## SbSeI in Pnma
DFT (r2SCAN) results
electronic contribution to the dielectric constant: 8.93

## RbBe2F5 in P321
DFT (r2SCAN) results
electronic contribution to the dielectric constant: 1.82
min ω_opt(Γ): 21 cm-1
highest phonon frequency at Γ with the non-analytical term correction: 1036 cm-1